Computed values

[Meep, on r2SCAN with the gap of HSE06] OI-titanium dioxide: efficiency of a flat lens's zone at 532 nm = 68 %
[Meep, on r2SCAN with the gap of G0W0@r2SCAN] Pb3Ti4SnW4O24 (P1), gap: G0W0, wavelength: 532, pitch: 239, height: 266: efficiency of a flat lens's zone at 532 nm = 60 %
[Meep, on r2SCAN+rVV10 with the gap of HSE06] MgZnSe2 (Pmn21): efficiency of a flat lens's zone at 532 nm = 52 %
[Meep, on r2SCAN with the gap of HSE06] 4H-silicon carbide: efficiency of a flat lens's zone at 532 nm = 65 %
[Meep, on r2SCAN with the gap of HSE06] TiNbO3N (P2_1, No. 4): efficiency of a flat lens's zone at 532 nm = 80 %
[Meep, on r2SCAN with the gap of HSE06] Ba2MgTe3 (Pnma, No. 62): efficiency of a flat lens's zone at 532 nm = 68 %
[Meep, on r2SCAN with the gap of HSE06] SrLaTiN3 (C2/c, No. 15): efficiency of a flat lens's zone at 532 nm = 70 %